Simulation summary

According to DFT-r2SCAN, VNbO5 in Cc has a formation enthalpy of -2.70 eV per atom.
According to DFT-r2SCAN, FeCo2O4 in Imma has a formation enthalpy of -1.42 eV per atom.
At the DFT-r2SCAN level, Al4YCa in F-43m shows a formation enthalpy of -0.45 eV per atom.
According to DFT-r2SCAN, ZrSc3N3 in I-43m has a formation enthalpy of -1.83 eV per atom.